First-principles data

PBEsol + transition-state theory with r²SCAN vibrations run on Ni2Si (Pnma, no. 62), exactly stoichiometric (remark: the same calculation in r2SCAN missed its lab check on diffusion in compounds; a lower path may exist) finished: local Arrhenius slope at 300 °C, as an activation energy, of the net-transport (not tracer) diffusivity of Si in the b direction = 3.06 eV, log₁₀ of the b-axis Si diffusivity for net mass transport (not the tracer diffusivity) in cm²/s at 100 °C = -43.2, log₁₀ of the b-axis Si diffusivity for net mass transport (not the tracer diffusivity) in cm²/s at 300 °C = -28.8, log₁₀ of the b-axis Si diffusivity for net mass transport (not the tracer diffusivity) in cm²/s at 400 °C = -24.8
PBEsol + transition-state theory with r²SCAN vibrations run on Hf2Si (I4/mcm, no. 140), 0.2 at.% Hf-rich (remark: the same calculation in r2SCAN missed its lab check on diffusion in compounds; a lower path may exist) finished: local Arrhenius slope −kB ∂ln D/∂(1/T) at 300 °C for net-transport, non-tracer D of Si within the basal plane = 5.69 eV, common logarithm of the basal-plane net-transport diffusivity (not the tracer value) of silicon in cm²/s at 100 °C = -78.5, common logarithm of the basal-plane net-transport diffusivity (not the tracer value) of silicon in cm²/s at 300 °C = -51.6, common logarithm of the basal-plane net-transport diffusivity (not the tracer value) of silicon in cm²/s at 400 °C = -44.2